Calculated properties

## Rh in Fm$\bar{3}$m, (111) cleavage through a layer of substitutional V on Rh sites, V areal density 4.0 nm⁻², i.e. 1 per 4 in-plane primitive cells, uncharged cell, interlayer spacing 2.19 Å at the cut
r2SCAN results
remark: r2SCAN probably overstates the clean faces' magnetism
maximum local magnetic moment at a rigid opening of 0.45 Å: 1.10 μB
maximum local magnetic moment at a rigid opening of 0.65 Å: 1.25 μB
maximum local magnetic moment at a rigid opening of 0.9 Å: 1.36 μB
maximum local magnetic moment at a rigid opening of 1.4 Å: 1.46 μB
maximum local magnetic moment at a rigid opening of 2.2 Å: 1.52 μB
maximum atomic moment m$_{max}$ in the large-separation limit of rigid cleavage: 1.53 μB

## P63mc phase of ZnO incorporating 2.6×10²¹ Hf atoms per cm³ in place of 6.25% of its Zn atoms, neutral dopants in a periodic supercell, lattice constants fixed at the undoped r2SCAN values, 3m site symmetry, without SOC
LAK on r2SCAN geometries results
remark: not checked against measurements; another form is close in energy, and other methods may prefer it
band velocity at the Fermi surface normalized to the undoped band's (corrected for the dopant array's band folding): 0.91
fraction of spectral weight remaining in the unfolded band at the Fermi surface (FS): 76 %
relative Hf weight in the band's Fermi-surface states: 4.0 %
replaced-atom character of the undoped band at the Fermi surface: 2.6 %

## amorphous SiBCN (hydrogen content 8 at.%, cell composition Si$_{28}$B$_{24}$N$_{54}$C$_{8}$H$_{10}$), reaction Si-N + CH3OH → Si-OCH3 + H-N of one molecule with one Si-N bond, one representative bond, d(Si–N) = 1.78 Å, forming ∠Si–N–Si = 111° and 122°, attacked Si bound to 4 N, leaving N to 3 Si
r2SCAN on r2SCAN+rVV10 geometries results
remark: barely checked against measurements; the glass is a bond-switching model; other bonds change too; this glass's gap and easiest reactions may be those of defects; probably about 0.2 eV too low, to judge by coupled cluster on molecules
transition-state energy relative to the gas-phase molecule and pristine glass: 2.64 eV
energy barrier relative to the most stable pre-reaction complex at the bond: 0.87 eV

## WC in P-6m2, dissolved Fe, rich limits set by the pure elements or spontaneous vacancies, ignoring other compounds
r2SCAN results
remark: this method missed its lab check; this route is in doubt
equilibrium activation energy Q for diffusion via C vacancies in the W-rich limit, measured from its lowest-energy site: 8.11 eV
Q (V_C mechanism, equilibrium, C-rich, from the most stable site): 9.49 eV

## monoclinic HfO2 in P21/c, Si on Hf's site next to Zr on Hf's site, charge -1, spin 1/2, about C1 symmetry, nucleus: Zr with 7 O at 2.09 to 2.22 Å, part of the defect, 3.33 Å from the atom with the most spin
DD-PBE0 on HSE06 geometries results
remark: the isotropic part is numerically unsure by about 3 MHz; the isotropic part lacks core polarization
⁹¹Zr isotropic hyperfine coupling constant: 2.88 MHz

## zinc-blende CdTe in F-43m, Ti on Cd's site, net spin 1 μB at charge +1 and 2 μB at charge 0
DD-r2SCAN results
remark: such values missed their lab check
emission linewidth at 0 K for electron capture by the +1 charge state: 0.15 eV
full width at half maximum of the emission band at 0 K for hole capture at charge 0: 0.15 eV

## clean Ta(110), ordered monolayer of the alcohol C8H18O (R-OH → RO* + ½ H2, R = octyl), coverage 3.72 molecules nm⁻², 2 per surface cell
rev-vdW-DF2 results
remark: this kind of calculation missed its lab check; such changes were mostly too negative
work function difference (coated minus uncoated): -2.03 eV

## antipolar orthorhombic (Pbca) HfO2 with La on 6.25% of the cation sites and compensating vacancies on 1.56% of the O sites, clamped to the polar phase's (111) plane at +1% biaxial strain, in its own lowest orientation, one quasi-random Hf30La2O63 cell
LDA results
remark: not checked against measurements
minimum pseudocubic lattice parameter: 5.002 Å
b$_{pc}$ (a$_{pc}$ ≤ b$_{pc}$ ≤ c$_{pc}$): 5.058 Å
longest pseudocubic lattice constant: 5.224 Å

## hafnon (HfSiO$_{4}$), fluorine on the oxygen site complexed with phosphorus on the silicon site (F$_{\mathrm{O}}$–P$_{\mathrm{Si}}$), charge -4, C1 symmetry, local vibrational mode: the 2nd highest of 3, mostly of atoms other than the defect's P and F, in a phonon gap
r2SCAN results
remark: may lie within the host's longitudinal optical band
fractional contribution to the kinetic energy of the mode from one oxygen atom located 2.61 Å from the defect fluorine: 0.42
mode KE fraction on one Si (2.13 Å from defect P): 0.05
fractional contribution to the kinetic energy of the mode from one oxygen atom located 2.41 Å from the defect fluorine: 0.04
modal KE fraction (nearby O, maximum of 4 values): 0.03
modal KE fraction (nearby O, 2nd highest value of 4): 0.03
normalised kinetic energy distribution (KED) weight of the O atom contributing 3rd most to the mode out of 4 nearby: 0.03

## amorphous InZnO_x (In/Zn = 1/2), In atom (bonded to 5 O and 1 H; to 6 O without the defect; 2.10 Å from the defect) at an O vacancy holding two H (charge 0; as two H on metals; the missing O was bonded to 1 In and 3 Zn; nearest metals Zn at 1.9 Å, Zn at 2.0 Å, In at 2.1 Å, Zn at 2.7 Å and Zn at 2.9 Å)
LAK on r2SCAN geometries results
remark: such values missed their lab check, which had only other elements; a learned potential made the glass
quadrupole coupling constant C_Q of ¹¹⁵In: 146 MHz

## Os in P6$_{3}$/mmc, C$_{\mathrm{i}}$ migration, along the [001] axis of most rapid transport, exposed to CH$_{4}$ and H$_{2}$ at 1 bar each, treated as a dilute solid solution with no compound precipitation
PBEsol + harmonic transition-state theory on rescaled r2SCAN geometries and vibrations results
remark: the same calculation in r2SCAN missed its lab check on diffusivities
common logarithm of the permeability coefficient in atoms per metre per second at 100 °C: -47.1
common logarithm of the permeability coefficient in atoms per metre per second at 400 °C: -13.8
common logarithm of the permeability coefficient in atoms per metre per second at 800 °C: 1.9

## cubic Y2O3 in Ia-3, Zr on Y's site next to a vacancy of Y, charge -1, spin 1/2, on the Y site with 6 O at a mean 2.28 Å and the Y site with 6 O at a mean 2.28 Å, about C1 symmetry, nucleus: Zr with 6 O at 1.98 to 2.28 Å, part of the defect, 5.71 Å from the atom with the most spin
PBEsol on HSE06 geometries results
remark: this charge is never the stable one
e²qQ/h (⁹¹Zr): -33.4 MHz
integrated spin magnetization in the atom's Voronoi volume: 0.000 electrons

## MgF2(110), reaction Mg(NMe3)* + 2 F* → Mg vacancy + MgF2(NMe3)(g) at a top Mg atom (originally bonded to 5 F), 1.58 nm² cell
ωB97M-V//r2SCAN+rVV10 results
remark: not checked against measurements
energy change on desorption of the etch product: 6.05 eV

## amorphous indium gallium zinc oxide with an atomic ratio of In:Ga:Zn = 5:1:6, O atom (bonded to 3 In and 1 Zn; 3.26 Å from the defect) at an O vacancy (charge 0; the missing O was bonded to 3 In and 1 Zn; nearest metals Zn at 1.6 Å, In at 2.1 Å, In at 2.3 Å, In at 2.8 Å and In at 2.9 Å)
r2SCAN results
remark: such values missed their lab check; a learned potential made the glass
C_Q (e²qQ/h) of ¹⁷O: -1.80 MHz
electric-field-gradient (EFG) asymmetry η: 0.47

## amorphous In-Ga-Zn oxide (In:Ga:Zn = 2:1:2), Zn atom (neighbours O at 1.95, 1.95, 2.01 and 2.08 Å; nearest metal Zn at 3.18 Å; 2.48 Å from the defect) at interstitial H (charge +1; as a hydroxyl; nearest metals Zn at 2.5 Å, Zn at 2.5 Å, Ga at 2.5 Å, In at 2.7 Å and In at 3.2 Å)
LAK ΔSCF on r2SCAN geometries results
remark: not checked against measurements; a learned potential made the glass; without the cell's charged background, about 0.2 eV higher per unit of positive charge
Zn 2p XPS binding energy shift vs. the mean over Zn atoms in the defect-free film: 0.50 eV

## gaseous W(CO)4(N2), name: tetracarbonyl(dinitrogen)tungsten
binary-encounter-Bethe (BEB) theory on G0W0 levels//ωB97X-D3(BJ) results
remark: not checked against measurements
peak electron-impact total ionization cross section (TICS): 21.5 Å²
electron kinetic energy at the ionisation cross-section peak (E$_{peak}$): 84 eV